DFT results

With optB88-vdW//r2SCAN+rVV10, we obtain for the reaction O-H* + Mo(NtBu)2(NMe2)2 → O-Mo(NtBu)2(NMe2)* + HNMe2 (Mo(NtBu)2(NMe2)2 = bis(tert-butylimido)bis(dimethylamido)molybdenum) at a full inhibitor layer of acetic acid (bound by AcOH + OH* → C2H3O2* + H2O; 3.4 per nm²), less one molecule per cell, on a-SiO$_2$ with an OH site density of 4.1 sites/nm² (1.45 nm² surface unit cell) (remark: not checked against measurements; an unconfirmed saddle; one patch of a glass that a learned potential made; the slab has a lower form) a transition-state level, with the zero of energy at the separated reactants of -1.21 eV and an activation barrier relative to the adsorbed state of 0.09 eV.